formula, space group, functional, avg. Bader charge (Hf) [e], avg. Bader charge (Pd) [e], avg. Bader charge (Al) [e]
Hf-Pd-Al compound HfPd14Al, P4/mmm, r2SCAN, 1.87, -0.26, 1.78